First-principles data

r2SCAN ΔSCF run on bixbyite Y2O3, N–vacancy complex (NO–VO), charge +1, atom: Y with 1 N at 2.17 Å and 4 O at 2.18 to 2.31 Å, 2.2 Å from the defect (remark: such values missed their lab check, which had only other elements) finished: Y 3d XPS chemical shift vs. the equivalent site in the defect-free crystal = -0.43 eV, Y 3d core-level shift with respect to the site-averaged pristine bulk value = -0.45 eV, Y 3d initial-state CLS vs. the equivalent site in defect-free bulk = -0.17 eV, ΔEB(Y 3d) due to final-state effects (vs. the same site in the pristine host) = -0.26 eV